Computed values

RPBE run on CSi [#186], 4H polytype, in tension along [2-1-10], other stresses relaxed finished: tensile stress (true) at 30% extension = 53.4 GPa, tensile stress (true) at 32.5% extension = 53.0 GPa, tensile stress (true) at 35% extension = 52.3 GPa
r²SCAN run on O₂Si [#152], α-quartz structure, in tension along [2-1-10], other stresses relaxed finished: tensile stress (true) at 30% extension = 41.0 GPa, tensile stress (true) at 32.5% extension = 44.5 GPa
GGA-PBEsol run on Si [#227], ordered substitutional alloy with As occupying 1/32 of the Si sites, neutral Si31As cell of symmetry I-43m, in tension along [111], other stresses relaxed finished: tensile stress (true) at 1% extension = 1.40 GPa, tensile stress (true) at 2.5% extension = 3.62 GPa, tensile stress (true) at 5% extension = 7.47 GPa, tensile stress (true) at 7.5% extension = 11.2 GPa, tensile stress (true) at 10% extension = 14.4 GPa, tensile stress (true) at 12.5% extension = 16.8 GPa
RPBE run on GaAs [F-43m], ordered alloy with Al on 1 of 8 Ga sites, neutral Ga7AlAs8 cell of symmetry F-43m, in tension along [111], other stresses relaxed finished: tensile stress (true) at 14.2% extension = 9.79 GPa, tensile stress (true) at 15% extension = 9.74 GPa, tensile stress (true) at 16.2% extension = 9.52 GPa, tensile stress (true) at 17.5% extension = 8.88 GPa
GGA-PBEsol run on Ru [#194], under a constant hydrostatic pressure of 8 GPa, in tension along [2-1-10], other stresses relaxed, stress and strain counted from the hydrostatic state finished: tensile stress (true) at 13.8% extension = 34.4 GPa, tensile stress (true) at 15% extension = 32.5 GPa
RPBE run on NiSi [#62], MnP-type structure, axes b < a < c, in tension along [101], other stresses relaxed (remark: not well converged with the k-mesh, so an early peak may not be real) finished: tensile stress (true) at 1% extension = 1.53 GPa, tensile stress (true) at 1.75% extension = 2.69 GPa, tensile stress (true) at 2.1% extension = 3.25 GPa, tensile stress (true) at 2.5% extension = 3.66 GPa, tensile stress (true) at 2.8% extension = 3.70 GPa
RPBE run on GaN [#186], ordered substitutional alloy with In occupying 1/4 of the Ga sites, wurtzite structure, neutral Ga3InN4 cell of symmetry P3m1, In fills whole (0001) planes, in tension along [0001], other stresses relaxed finished: tensile stress (true) at 1% extension = 2.74 GPa, tensile stress (true) at 2.5% extension = 6.75 GPa, tensile stress (true) at 5% extension = 13.0 GPa, tensile stress (true) at 7.5% extension = 18.4 GPa, tensile stress (true) at 10% extension = 22.4 GPa, tensile stress (true) at 12.5% extension = 24.2 GPa
GGA-PBEsol run on NTa [#225], in tension along [111], other stresses relaxed (remark: in r2SCAN the structure is unstable, or nearly so, even before it's strained) finished: tensile stress (true) at 1% extension = 1.56 GPa, tensile stress (true) at 2.5% extension = 3.95 GPa, tensile stress (true) at 5% extension = 8.25 GPa, tensile stress (true) at 7.5% extension = 12.2 GPa, tensile stress (true) at 10% extension = 14.9 GPa, tensile stress (true) at 12.5% extension = 17.1 GPa
RPBE run on AlN [#186], ordered substitutional alloy with Sc occupying 1/2 of the Al sites, wurtzite structure, neutral AlScN2 cell of symmetry P3m1, Sc fills whole (0001) planes, in tension along [0001], other stresses relaxed finished: tensile stress (true) at 1% extension = 1.33 GPa, tensile stress (true) at 2.5% extension = 3.62 GPa, tensile stress (true) at 5% extension = 7.96 GPa, tensile stress (true) at 7.5% extension = 12.6 GPa, tensile stress (true) at 10% extension = 17.2 GPa, tensile stress (true) at 12.5% extension = 21.1 GPa
r²SCAN run on CoSi₂ [#225], fluorite-type structure, under a constant hydrostatic tension of 2 GPa, in tension along [111], other stresses relaxed, stress and strain counted from the hydrostatic state (remark: the structure may change to another form before the highest stress; past the first instability in r2SCAN) finished: tensile stress (true) at 25% extension = 33.4 GPa, tensile stress (true) at 27.5% extension = 35.1 GPa, tensile stress (true) at 30% extension = 36.5 GPa, tensile stress (true) at 32.5% extension = 37.2 GPa, tensile stress (true) at 35% extension = 37.0 GPa, tensile stress (true) at 37.5% extension = 35.4 GPa
GGA-PBEsol run on GeTe [#160], polar rhombohedral structure, in tension along [10-10], other stresses relaxed finished: tensile stress (true) at 0.5% extension = 0.39 GPa, tensile stress (true) at 1% extension = 0.68 GPa, tensile stress (true) at 1.19% extension = 0.68 GPa, tensile stress (true) at 1.38% extension = -0.42 GPa, tensile stress (true) at 1.75% extension = -0.23 GPa, tensile stress (true) at 2.5% extension = 0.22 GPa
GGA-PBEsol run on Cu [#225], under a constant hydrostatic pressure of 4 GPa, in tension along [111], other stresses relaxed, stress and strain counted from the hydrostatic state (remark: past the first instability in r2SCAN) finished: tensile stress (true) at 12.5% extension = 23.3 GPa, tensile stress (true) at 15% extension = 25.7 GPa, tensile stress (true) at 17.5% extension = 27.4 GPa, tensile stress (true) at 20% extension = 28.6 GPa, tensile stress (true) at 22.5% extension = 29.2 GPa, tensile stress (true) at 25% extension = 29.4 GPa
r²SCAN run on Rh [#225], in uniaxial strain normal to (111), lateral lattice held (remark: run without spin, though a magnetic state lies lower at the highest stress) finished: tensile stress (true) at 1.2% extension = 6.18 GPa, tensile stress (true) at 3% extension = 14.3 GPa, tensile stress (true) at 6% extension = 24.8 GPa, tensile stress (true) at 9% extension = 32.2 GPa
GGA-PBEsol run on MoSi₂ [#139], C11b structure, in tension along [101], other stresses relaxed finished: tensile stress (true) at 1% extension = 4.71 GPa, tensile stress (true) at 2.5% extension = 11.2 GPa, tensile stress (true) at 5% extension = 20.2 GPa, tensile stress (true) at 7.5% extension = 26.9 GPa, tensile stress (true) at 10% extension = 31.9 GPa
r²SCAN run on C [#227], under a constant hydrostatic pressure of 4 GPa, in tension along [100], other stresses relaxed, stress and strain counted from the hydrostatic state finished: tensile stress (true) at 15% extension = 140.4 GPa, tensile stress (true) at 17.5% extension = 157.5 GPa, tensile stress (true) at 20% extension = 172.2 GPa, tensile stress (true) at 22.5% extension = 185.2 GPa, tensile stress (true) at 25% extension = 196.3 GPa, tensile stress (true) at 27.5% extension = 205.3 GPa
RPBE run on AlNi [#221], in tension along [111], other stresses relaxed finished: tensile stress (true) at 1% extension = 2.51 GPa, tensile stress (true) at 2.5% extension = 5.83 GPa, tensile stress (true) at 5% extension = 10.4 GPa, tensile stress (true) at 7.5% extension = 14.0 GPa, tensile stress (true) at 10% extension = 16.5 GPa, tensile stress (true) at 12.5% extension = 18.2 GPa
GGA-PBEsol run on TiN [Fm-3m], under a constant hydrostatic pressure of 8 GPa, in tension along [111], other stresses relaxed, stress and strain counted from the hydrostatic state finished: tensile stress (true) at 15% extension = 62.4 GPa, tensile stress (true) at 17.5% extension = 71.2 GPa
RPBE run on Al [#225], under a constant hydrostatic pressure of 4 GPa, in tension along [111], other stresses relaxed, stress and strain counted from the hydrostatic state finished: tensile stress (true) at 1% extension = 1.07 GPa, tensile stress (true) at 2.5% extension = 2.56 GPa, tensile stress (true) at 5% extension = 4.79 GPa, tensile stress (true) at 7.5% extension = 6.75 GPa, tensile stress (true) at 10% extension = 8.43 GPa, tensile stress (true) at 12.5% extension = 9.85 GPa
RPBE run on InP [#216], ordered substitutional alloy with C occupying 1/8 of the P sites, neutral In8P7C cell of symmetry F-43m, in tension along [111], other stresses relaxed finished: tensile stress (true) at 13.4% extension = 8.97 GPa, tensile stress (true) at 15% extension = 8.77 GPa, tensile stress (true) at 17.5% extension = 6.76 GPa
RPBE run on Mo [#229], in tension along [110], other stresses relaxed finished: tensile stress (true) at 15% extension = 29.8 GPa, tensile stress (true) at 17.5% extension = 33.0 GPa, tensile stress (true) at 20% extension = 35.3 GPa
RPBE run on Ga₂O₃ [#12], β-gallia-type structure, axes b < c < a, β = 104°, in tension along [101], other stresses relaxed finished: tensile stress (true) at 1% extension = 1.17 GPa, tensile stress (true) at 2.5% extension = 2.77 GPa, tensile stress (true) at 5% extension = 5.25 GPa, tensile stress (true) at 6.2% extension = 6.22 GPa, tensile stress (true) at 7.5% extension = 6.99 GPa, tensile stress (true) at 8.3% extension = 7.13 GPa
GGA-PBEsol run on Ir [Fm-3m], in uniaxial strain normal to (111), lateral lattice held finished: tensile stress (true) at 1.2% extension = 8.70 GPa, tensile stress (true) at 3% extension = 20.0 GPa, tensile stress (true) at 6% extension = 34.8 GPa
r²SCAN run on Si₂Ti [#70], C54 structure, axes b < a < c, in tension along [101], other stresses relaxed finished: tensile stress (true) at 15% extension = 23.1 GPa, tensile stress (true) at 15.7% extension = 23.2 GPa, tensile stress (true) at 16.2% extension = 23.1 GPa, tensile stress (true) at 16.9% extension = 22.6 GPa, tensile stress (true) at 17.5% extension = 21.9 GPa
RPBE run on W [Im-3m], under a constant hydrostatic pressure of 4 GPa, in tension along [111], other stresses relaxed, stress and strain counted from the hydrostatic state finished: tensile stress (true) at 1% extension = 3.65 GPa, tensile stress (true) at 2.5% extension = 8.49 GPa, tensile stress (true) at 5% extension = 15.3 GPa, tensile stress (true) at 7.5% extension = 21.0 GPa, tensile stress (true) at 10% extension = 25.1 GPa, tensile stress (true) at 12.5% extension = 28.8 GPa
GGA-PBEsol run on LiTaO3 [R3c], LiNbO3-type structure, in tension along [0001], other stresses relaxed finished: tensile stress (true) at 1% extension = 2.23 GPa, tensile stress (true) at 2.5% extension = 5.56 GPa, tensile stress (true) at 5% extension = 11.1 GPa, tensile stress (true) at 7.5% extension = 16.2 GPa, tensile stress (true) at 10% extension = 20.8 GPa, tensile stress (true) at 12.5% extension = 24.9 GPa